First-principles data

Q: What does DFT-PBEsol give for Sr8InN4 in R-3m?
A: The electronic DOS in a window of about ±0.4 eV centered on the Fermi energy is 0.433 states/eV per atom.

Task: estimate the HISS+SOC result for Ge<sub>4</sub>MoTi<sub>2</sub>V<sub>4</sub>W in Cm, No. 8.
Answer: electronic DOS in a window of about ±0.4 eV centered on the Fermi energy 0.339 states/eV per atom